compound	symmetry	system	measured	functional	remark	result
(112̄0)-oriented alpha-sodium aluminate surface	R3̄m	7.2 Å slab	-	PBEsol+D3(BJ)	doubtful: it includes the strain energy of another functional's geometry	surface energy 2.28 J/m2
SnSi6C7	R3m	Ga substituting for Si (site 5 of 6), 5.56% Ga	-	GFN1-xTB (tight binding)	-	theoretical widest gap near the Fermi level 1.870 eV; theoretical gap between filled and empty levels 0.000 eV
(112̄0)-oriented WMoN surface	R3m	7.2 Å slab	-	PET-MAD-S 1.6 (machine-learned potential)	-	surface energy 3.35 J/m2
CuPt-ordered Ga2AsSb	R3m	neutral Ga interstitial, 28-atom cell, from the pure elements	-	PBE	-	formation energy 1.60 eV
Ga2TeSe	P3m1	sheet, 3 layers	-	HSE06@PBE	doubtful	ionization energy 4.76 eV
(001)-oriented IrCo surface	C2/m	8.6 Å slab	-	RPBE	doubtful: it includes the strain energy of another functional's geometry	surface energy 2.91 J/m2
InGaSSe	P-6m2	Sb substituting for Se, 1 in 8	-	rVV10	doubtful: the moment doesn't fit the electron count, so bands are partly filled on this k-mesh	net spin moment of the cell 0.555 μB; largest spin moment on one atom 0.043 μB
HfN	P63/mmc	-	HfN (B1, Fm-3m): formation enthalpy -1.91 eV/atom (298 K)	SevenNet-0 (machine-learned potential)	-	formation energy -1.77 eV/atom
Pb₂ZrTiO₄S₂	I4mm	Br-on-S substitution (next to 1 Zr), sublattice concentration 1/6	-	LDA	-	lattice constant a 5.524 Å; lattice constant c 11.14 Å; mean distance from the doped site to its nearest neighbour 2.644 Å; change in volume per atom 1.229 %
ordered MoS₀.₅Se₁.₅	P2/m	isolated sheet, 1L	-	LAK	-	theoretical band gap 1.74 eV
PbTe	-	(001) film, about 10 Å thick, with Cd for the outermost Pb	-	LDA	-	work function 5.46 eV
SrCaCd2Br8	-	sheet	-	PBE	-	lattice constant a 4.247 Å; lattice constant b 7.317 Å; mean distance to the nearest neighbour 2.860 Å; height between the outermost atoms 3.207 Å; mean distance from Ca to its 6 nearest neighbours 2.923 Å; mean distance from Sr to its 6 nearest neighbours 3.053 Å
Ge₂As₂Te₅	P3̄m1	neutral Ge-on-As antisite, supercell size: 36 atoms	-	rev-vdW-DF2	doubtful	net spin moment of the cell 0.002 μB; largest spin moment on one atom 0.000 μB
ordered Hf₀.₅Zr₀.₅N	P6̄m2	-	-	WC	-	density of states within about 0.2 eV of the Fermi level 0.281 states/eV per atom
Hf₂ZrSe₆	C2/m	-	-	r²SCAN+D3(BJ)	-	lattice constant a 13.99 Å; lattice constant b 3.765 Å; lattice constant c 8.990 Å
Cu2GaAlO4	P-3m1	-	-	HSE06	-	theoretical smallest direct gap 3.978 eV